DFT results

La2ZnPtO6 in P21/c, Pt vacancy, in the growth that favours it most
functional: r²SCAN with HSE06 band edges
remark: further charges may be stable
midgap formation energy: 2.06 eV

L12-ordered NiPt$_3$, (110) slab, outermost layer a half-occupied layer of NiPt, subsurface 2 Pt
functional: r2SCAN meta-GGA
work function φ: 5.07 eV

Sr4Cu3Mn2O4S4 in Ibam, (011) surface, ending in half a plane of Mn over S
functional: r2SCAN meta-GGA
work function φ: 3.32 eV

ZnSb$_2$F$_{12}$ in P-1, (001) slab, outermost layer F, subsurface F, F and Sb
functional: r²SCAN+rVV10
E$_{cleav}$: 18.7 meV/Å^2
half the trace of the surface stress tensor (tensile positive): 0.0 N/m

Y$_5$Ru$_2$O$_{12}$ in C2/m, (100) slab, outermost layer Y, subsurface Y and 2 O
functional: r2SCAN meta-GGA
vertical relaxation of surface yttrium (negative towards the centre of the slab): -0.31 Å

Ba$_2$BiInSe$_5$ in Cmc2$_1$, In vacancy (V$_\text{In}$), at the chemical potential limit most favorable to the defect
functional: r²SCAN+rVV10 with HSE06 band edges
remark: further charges may be stable
formation energy (charge -3, Fermi level at VBM): 4.29 eV

CuGaTeSe in Cc, (010) slab, outermost layer Cu, subsurface GaTeSe, from the bulk band edges
functional: HSE06 hybrid DFT
E$_{vac}$ − E$_{VBM}$: 5.37 eV

Cu$_2$MoS$_4$ in P-42m, Nb-for-Mo substitution (Nb$_\text{Mo}$)
functional: r²SCAN+rVV10 with HSE06 band edges
number of unpaired electrons (q = 0): 1
number of unpaired electrons (q = -1): 0.00